Computed values

derived from HSE06, and from the study of doping limits (r²SCAN+rVV10, against HSE06's band edges) run on YAlTe3 (Cmc21) finished: width of the Fermi-level window between the doping limits = 1.82 eV
r²SCAN+U run on orthorhombic Sr14Ni7O27 (Immm) finished: mean atomic volume = 13 Å³ per atom
r²SCAN run on rhombohedral Sr3LaAl8 (R3m) finished: spin polarization of the current (negative for minority spin) = 0.00 %, smallest unscreened plasma frequency for any polarisation direction = 3.66 eV, maximum plasma frequency over all directions = 4.19 eV, resistivity scaling figure of merit ρ0 × λ = 18.9 10⁻¹⁶ Ω m², ρλ figure of merit along the optimum axis = 17.4 10⁻¹⁶ Ω m², worst-axis ρλ product = 22.8 10⁻¹⁶ Ω m²
r²SCAN run on GaAlO2 (Pna21) finished: magnetic moment = 0.0 μB/atom
r²SCAN+rVV10 run on orthorhombic BaTa2S4 (Pbcm) finished: elastic shear modulus = 43 GPa, elastic modulus = 112 GPa
HSE06 run on Cu4Mg3TeO8 (R-3m) finished: computed SOC-corrected band gap = 1.55 eV, ρ_calc = 5.10 g/cc, decomposition energy (negative if stable) = 56 meV atom⁻¹
r²SCAN run on YPtAu2 (Pmmn), (102) surface finished: surface formation energy = 1.2 J m⁻²
r²SCAN run on orthorhombic Li2Pt3Cu2 (Ibam), (130) facet finished: surface formation energy = 1.2 J m⁻²